Q: What does MACE-MPA-0 (machine-learned potential) give for tin nitride [Fd-3m] (pressure: 20 GPa)?
A: The enthalpy relative to the P63/m structure is -537.6 meV/atom.